r²SCAN+rVV10 gives a surface Co atom (bonded to 7 Si, and to I of the adsorbate; 0.5 Å below the adsorbate-free surface's top heavy atom) beside reacted HI (split into I (on Co and Si) and H (on Co)) on (111)-oriented CoSi2 with a bare surface ending in the atomic planes Si, Co, Si (coverage 0.91 per nm²) (remark: other products may be lower) a distance from Co to its nearest bonded Si neighbour of 2.29 Å, a largest bonded Co–Si distance of 2.36 Å and an interatomic distance of the Co-I bond (substrate to adsorbate) of 2.63 Å.